Simulation summary

At the PET-OMat-S (machine-learned potential) level, Mg<sub>4</sub>Zn<sub>3</sub> [P6<sub>3</sub>/m] shows a volume of 18.8 Å3/atom.
According to PET-MAD-S 1.6 (machine-learned potential), TaZn<sub>3</sub> (10-10) [P6<sub>3</sub>/mmc] (d<sub>slab</sub> = 11.9 Å) has an E<sub>surf</sub> of 1.90 J/m^2.
According to rMS-RPBEl, AgPdAu<sub>2</sub>Sn<sub>16</sub> [P2] (remark: doubtful: it includes the strain energy of another functional's geometry) has an energy of mixing ΔE<sub>mix</sub> (reference states: PdAuSn<sub>8</sub> and AgAuSn<sub>8</sub>, both in space group P2/c) of -0.364 meV per atom.
According to DFT (r2SCAN), BaZnAl<sub>3</sub> (100) [I-4m2] (d<sub>slab</sub> = 11.2 Å) has an E<sub>vac</sub> − E<sub>F</sub> of 3.48 eV.
According to hybrid DFT (HSE06), Hf3Zr7Ga3Sb3 [P-62m] has a near-Fermi-level density of states (DOS, window half-width ≈ 0.4 eV) of 0.432 states/eV per atom.
According to OFR2, HfZrTaSe<sub>6</sub> [P3m1] has a near-Fermi-level density of states (DOS, window half-width ≈ 0.4 eV) of 0.285 states/eV per atom.
At the DFT (PBEsol) level, a neutral S vacancy (5-fold site) in RbLiCdS2 [C2/m] (30-atom cell, from the pure elements) shows a formation energy E<sub>f</sub> of 2.85 eV.
At the LDA+U level, Ni substituting for Co in TlCoB2O6 [R-3] (1 in 4) (remark: doubtful: the cells may be in different spin or electronic states, so their differences needn't come from the stated change) shows a M<sub>tot</sub> per cell of 13 μB and a maximum spin magnetic moment on a single atom of 3.115 μB.
According to hybrid DFT (HSE06), La2Pt3HfGe4 [C222] has a near-Fermi-level density of states (DOS, window half-width ≈ 0.4 eV) of 0.294 states/eV per atom.
According to MACE-MPA-0 (machine-learned potential), Sc4CrCuC4 [Cm] has a volume of 13.5 Å3/atom.
At the DFT (LDA) level, Ni on the Au site (Ni<sub>Au</sub>) in Pd<sub>2</sub>AuIn [P4/mmm] (1 out of 8) (remark: doubtful: it includes the strain energy of another functional's geometry) shows a ΔE<sub>sub</sub> of 0.66 eV.
According to DFT (r2SCAN), a (111)-cut slab of DyAl<sub>3</sub> (t ≈ 7 Å, outermost Dy atoms replaced with Li) has a near-Fermi-level density of states (DOS, window half-width ≈ 0.2 eV) of 0.792 states/eV per atom and a maximum spin magnetic moment on a single atom of 4.738 μB.
According to DFT (PBEsol), Hf3Zr2CN4 [I4/mmm] has an a-axis length of 3.213 Å, a c-axis lattice parameter of 22.74 Å, a crystal density of 11.12 g/cm3, a mean nearest-neighbour (NN) spacing of 2.256 Å and a shortest interatomic distance d<sub>min</sub> of 2.242 Å.
According to DFT (PBEsol), Mo on the Sr site (Mo<sub>Sr</sub>) in SrAl<sub>4</sub>O<sub>7</sub> [C2/c] (1 out of 4) has a M<sub>tot</sub> per cell of 4 μB and a maximum spin magnetic moment on a single atom of 2.474 μB.
At the DFT (r2SCAN) level, neutral Pt on the Ni site (Pt<sub>Ni</sub>) (site 2 of 2) in CoPtNi<sub>6</sub> [P-6m2] (supercell of 24 atoms) shows a near-Fermi-level density of states (DOS, window half-width ≈ 0.4 eV) of 1.251 states/eV per atom, a spin polarization P close to the Fermi level of -74.59 %, a M<sub>tot</sub> per cell of 19.96 μB and a maximum spin magnetic moment on a single atom of 2.107 μB.
At the AM05 level, Li on the Pd site (Li<sub>Pd</sub>) (4-fold site) in La<sub>2</sub>Pd<sub>3</sub>CuAl<sub>4</sub> [P-4m2] (1 out of 12) (remark: doubtful: it includes the strain energy of another functional's geometry) shows a ΔE<sub>sub</sub> of 1.78 eV.